Relaxed structures from a DFT study of a Si dangling bond (backed by three O) near the interface of SiO2 on Si(110)

They can include metastable forms and reference structures, such as a clean host or a free molecule. Learned potentials proposed many of the starting structures, and made any amorphous part.

A reaction's end (H7O74Si152, net moment 1 μB), relaxed in HSE06:
233
Lattice="10.8886 0 0 0 11.5491 0 -0.1241 0.8352 31.0585" pbc="T T T"
Si 1.518 0.307 0.648
Si 1.536 4.089 0.555
Si 7.941 2.165 0.69
Si 2.881 6.036 0.713
Si 7.966 6.092 0.665
Si 1.46 7.891 0.7
Si 2.741 9.863 0.743
Si 2.918 2.194 0.797
Si 8.072 9.925 0.823
Si 6.637 0.213 0.858
Si 6.688 4.138 0.885
Si 6.684 8.037 0.879
Si 0.037 4.115 2.449
Si 0.021 0.292 2.516
Si 9.519 2.197 2.476
Si 9.529 6.04 2.468
Si 0.003 7.957 2.566
Si 9.549 9.905 2.635
Si 4.082 6.038 2.727
Si 4.004 9.883 2.727
Si 5.356 0.247 2.787
Si 4.068 2.205 2.812
Si 5.411 4.12 2.812
Si 5.388 7.993 2.798
Si 1.302 0.279 4.523
Si 8.193 2.193 4.476
Si 1.295 4.126 4.484
Si 8.198 6.04 4.47
Si 1.305 7.963 4.544
Si 6.829 0.267 4.594
Si 2.642 2.204 4.63
Si 6.848 4.119 4.62
Si 2.659 6.042 4.575
Si 6.839 7.968 4.613
Si 2.641 9.895 4.603
Si 8.19 9.896 4.569
Si 9.508 2.194 6.434
Si 10.856 4.124 6.431
Si 9.505 6.048 6.435
Si 5.43 0.274 6.487
Si 10.861 0.272 6.465
Si 4.065 2.201 6.5
Si 5.437 4.121 6.5
Si 4.065 6.041 6.47
Si 5.431 7.967 6.5
Si 10.861 7.966 6.48
Si 4.064 9.895 6.483
Si 9.514 9.895 6.499
Si 1.352 0.271 8.381
Si 6.779 0.272 8.407
Si 2.706 2.199 8.409
Si 8.138 2.197 8.357
Si 1.344 4.122 8.354
Si 6.782 4.122 8.416
Si 2.71 6.044 8.391
Si 8.135 6.05 8.359
Si 1.353 7.969 8.391
Si 6.776 7.971 8.425
Si 2.712 9.894 8.411
Si 8.136 9.895 8.403
Si 4.06 2.197 10.328
Si 9.509 2.195 10.271
Si -0.026 4.126 10.271
Si 5.419 4.122 10.331
Si 4.064 6.048 10.315
Si 9.506 6.052 10.271
Si -0.014 7.971 10.312
Si 4.062 9.894 10.342
Si 9.513 9.892 10.308
Si -0.02 11.818 10.298
Si 5.418 11.82 10.323
Si 5.423 7.973 10.351
Si 2.678 2.196 12.227
Si 8.143 2.193 12.188
Si 1.332 4.131 12.196
Si 6.791 4.125 12.235
Si 2.698 6.052 12.225
Si 8.148 6.054 12.193
Si 1.338 7.975 12.249
Si 8.161 9.894 12.23
Si 1.332 11.812 12.229
Si 6.793 11.809 12.226
Si 6.79 7.982 12.272
Si 2.699 9.897 12.265
Si 4.072 2.181 14.112
Si 9.524 2.189 14.081
Si -0.027 4.123 14.111
Si 5.41 4.112 14.142
Si 4.085 6.069 14.126
Si 9.502 6.061 14.105
Si 5.417 11.819 14.134
Si -0.018 7.975 14.18
Si 5.417 7.995 14.202
Si 4.038 9.902 14.213
Si 9.5 9.888 14.163
Si -0.022 11.813 14.154
Si 1.467 4.104 15.931
Si 8.205 2.196 16.002
Si 6.787 4.092 16.04
Si 2.718 6.065 16.02
Si 8.063 6.056 15.956
Si 8.072 9.904 16.039
Si 6.779 11.852 16.041
Si 2.777 2.163 16.052
Si 1.303 7.967 16.143
Si 1.331 11.848 16.088
Si 6.697 7.988 16.187
Si 2.671 9.898 16.163
Si 0.165 4.194 17.815
Si 9.496 5.94 17.763
Si 9.635 2.327 17.889
Si 9.416 9.969 17.935
Si 4.128 2.182 17.993
Si 5.466 4.106 17.999
Si 4.031 5.973 17.961
Si 10.668 7.963 17.975
Si -0.046 11.825 18.015
Si 5.456 11.794 17.987
Si 5.269 7.938 18.16
Si 3.98 9.98 18.156
O 8.591 2.758 19.09
O 8.581 5.513 19.072
H 3.221 2.193 19.178
O 0.977 4.339 19.253
O 3.095 5.905 19.308
O 8.546 10.108 19.332
O 6.43 11.702 19.309
O 6.381 4.125 19.379
O 0.851 11.619 19.379
O 3.116 10.307 19.535
O 6.066 7.67 19.594
Si 7.97 4.138 19.673
Si 1.878 5.318 20.18
Si 7.439 10.853 20.237
Si 0.265 7.919 20.258
Si 1.745 10.666 20.339
O 1.024 6.565 20.744
O 1.044 9.264 20.709
H 9.833 7.939 20.912
Si 6.106 8.194 21.117
O 6.675 9.704 21.075
O 8.366 4.13 21.212
O 8.088 11.899 21.281
O 2.429 4.487 21.435
O 1.895 11.445 21.736
O 4.63 8.248 21.794
O 6.973 7.22 22.094
O 3.037 2.077 22.343
O 4.887 3.941 22.287
Si 3.298 3.662 22.487
O 6.617 2.033 22.742
Si 8.703 4.619 22.689
Si 7.687 0.831 22.774
O 9.177 6.173 22.787
Si 2.029 0.966 22.936
Si 6.04 3.425 23.311
O 9.887 3.718 23.289
Si 8.089 7.273 23.286
O 0.667 1.699 23.418
Si 4.444 8.351 23.399
O 7.279 4.458 23.465
O 8.404 8.863 23.463
O 6.988 11.152 23.515
O 9.017 1.246 23.568
O 3.209 9.298 23.77
Si 10.171 2.283 23.979
O 2.892 4.038 24.018
O 4.097 6.877 23.991
O 5.818 8.916 24.053
Si 7.217 9.728 24.192
O 2.636 11.779 24.247
H 0.402 9.165 24.618
O 0.793 10.036 24.662
O 5.305 3.3 24.756
O 7.838 6.831 24.847
Si 2.387 10.267 24.771
H 7.617 2.746 25.137
Si 3.86 3.789 25.3
Si 3.581 6.686 25.516
O 10.127 2.521 25.596
O 1.979 6.948 25.618
O 7.596 9.968 25.739
O 10.283 7.142 25.947
O 3.965 5.216 26.06
Si 8.803 6.472 26.096
O 9.055 4.874 26.166
O 6.556 0.824 26.329
O 3.245 2.675 26.277
O 2.904 10.033 26.294
O 4.335 7.808 26.382
H 7.106 1.522 26.708
Si 0.81 7.026 26.726
Si 9.484 3.438 26.764
Si 6.775 10.864 26.82
O 5.354 10.178 27.013
Si 4.076 9.241 27.081
O 8.122 7.044 27.442
O 8.164 2.788 27.491
O 1.408 1.287 27.613
Si 2.678 2.274 27.721
O 0.903 5.754 27.686
O 1.039 8.292 27.687
O 10.505 3.586 28.009
O 7.53 10.827 28.244
O 9.902 11.996 28.387
O 2.204 3.622 28.49
O 9.731 9.397 28.543
O 3.795 1.51 28.609
Si 0.829 4.457 28.616
O 3.848 8.86 28.643
O 7.431 4.966 28.752
Si 7.424 6.566 28.81
Si 0.58 12.098 28.782
O 5.971 2.871 28.926
Si 7.491 3.379 28.857
O 5.906 7.119 28.891
Si 0.406 9.159 28.875
O 1.154 10.593 28.948
Si 8.969 10.773 28.914
Si 4.824 2.068 29.717
Si 4.757 7.975 29.653
O 8.292 7.008 30.116
O 0.704 1.304 30.208
O 8.344 2.937 30.165
O 0.598 4.853 30.165
O 0.534 8.483 30.332
O 3.77 6.98 30.465
O 8.856 10.863 30.516
O 5.539 0.901 30.574
O 4.002 3.025 30.725
O 5.514 8.978 30.664
H 3.561 10.705 30.663
H 5.607 5.014 30.81
